Simulation summary

hexagonal TaSi₂ by r2SCAN+rVV10//rev-vdW-DF2 (remark: not checked against measurements) → Gibbs free energy of formation at 200 °C (harmonic approximation) -0.471 eV per atom, Gibbs free energy of formation at 300 °C (harmonic approximation) -0.469 eV per atom, Gibbs free energy of formation at 400 °C (harmonic approximation) -0.466 eV per atom
Ru2P [Pnma] by rev-vdW-DF2 (remark: not checked against measurements; has imaginary modes) → harmonic Gibbs free energy of formation at 200 °C from solid Ru and black phosphorus -0.383 eV per atom, harmonic Gibbs free energy of formation at 300 °C from solid Ru and black phosphorus -0.384 eV per atom, harmonic Gibbs free energy of formation at 400 °C from solid Ru and black phosphorus -0.386 eV per atom
HfBr₃ [P6₃/mcm, #193] by r2SCAN+rVV10//rev-vdW-DF2 (remark: not checked against measurements; has imaginary modes; open d shells are described poorly without a U) → formation free energy at 200 °C including harmonic vibrational contributions, with solid Hf and Br₂ gas at 1 bar as reference states -1.417 eV per atom, formation free energy at 300 °C including harmonic vibrational contributions, with solid Hf and Br₂ gas at 1 bar as reference states -1.359 eV per atom, formation free energy at 400 °C including harmonic vibrational contributions, with solid Hf and Br₂ gas at 1 bar as reference states -1.302 eV per atom
tetragonal MoB by RPBE//rev-vdW-DF2 (remark: not checked against measurements) → Gibbs free energy of formation at 200 °C (harmonic approximation) -0.519 eV per atom, Gibbs free energy of formation at 300 °C (harmonic approximation) -0.520 eV per atom, Gibbs free energy of formation at 400 °C (harmonic approximation) -0.520 eV per atom
WOF₃ [P2₁2₁2₁, #19] by rev-vdW-DF2 (remark: not checked against measurements; open d shells are described poorly without a U) → formation free energy at 200 °C, harmonic approximation, from elemental solid W plus O₂ and F₂ gases at 1 and 1 bar respectively -2.192 eV per atom, formation free energy at 300 °C, harmonic approximation, from elemental solid W plus O₂ and F₂ gases at 1 and 1 bar respectively -2.127 eV per atom, formation free energy at 400 °C, harmonic approximation, from elemental solid W plus O₂ and F₂ gases at 1 and 1 bar respectively -2.062 eV per atom
Co2Zn11 [I-43m] by RPBE//rev-vdW-DF2 (remark: not checked against measurements) → Gibbs free energy of formation at 200 °C (harmonic approximation) -0.050 eV per atom, Gibbs free energy of formation at 300 °C (harmonic approximation) -0.046 eV per atom, Gibbs free energy of formation at 400 °C (harmonic approximation) -0.042 eV per atom
Sc₃P₂ [Pnma, #62] by r2SCAN+rVV10//rev-vdW-DF2 (remark: not checked against measurements; counts from a magnetic state of an element, which rev-vdW-DF2 finds nonmagnetic) → harmonic Gibbs free energy of formation at 200 °C from solid Sc and black phosphorus -1.431 eV per atom, harmonic Gibbs free energy of formation at 300 °C from solid Sc and black phosphorus -1.427 eV per atom, harmonic Gibbs free energy of formation at 400 °C from solid Sc and black phosphorus -1.422 eV per atom
high-temperature V₃O₅ [C2/c, #15] by rev-vdW-DF2 (remark: not checked against measurements; open d shells are described poorly without a U) → formation free energy at 200 °C including harmonic vibrational contributions, with solid V and O₂ gas at 1 bar as reference states -2.182 eV per atom, formation free energy at 300 °C including harmonic vibrational contributions, with solid V and O₂ gas at 1 bar as reference states -2.123 eV per atom, formation free energy at 400 °C including harmonic vibrational contributions, with solid V and O₂ gas at 1 bar as reference states -2.064 eV per atom
RuAl₆ [Cmcm, #63] by RPBE//rev-vdW-DF2 (remark: not checked against measurements; has imaginary modes) → Gibbs free energy of formation at 200 °C (harmonic approximation) -0.309 eV per atom, Gibbs free energy of formation at 300 °C (harmonic approximation) -0.308 eV per atom, Gibbs free energy of formation at 400 °C (harmonic approximation) -0.306 eV per atom
CrB-type ZrSi by RPBE//rev-vdW-DF2 (remark: not checked against measurements) → Gibbs free energy of formation at 200 °C (harmonic approximation) -0.892 eV per atom, Gibbs free energy of formation at 300 °C (harmonic approximation) -0.886 eV per atom, Gibbs free energy of formation at 400 °C (harmonic approximation) -0.881 eV per atom
beta′-CuZn by rev-vdW-DF2 (remark: not checked against measurements; has imaginary modes) → Gibbs free energy of formation at 200 °C (harmonic approximation) -0.091 eV per atom, Gibbs free energy of formation at 300 °C (harmonic approximation) -0.092 eV per atom, Gibbs free energy of formation at 400 °C (harmonic approximation) -0.092 eV per atom
WAl5 [P6322] by RPBE//rev-vdW-DF2 (remark: not checked against measurements) → Gibbs free energy of formation at 200 °C (harmonic approximation) -0.126 eV per atom, Gibbs free energy of formation at 300 °C (harmonic approximation) -0.122 eV per atom, Gibbs free energy of formation at 400 °C (harmonic approximation) -0.117 eV per atom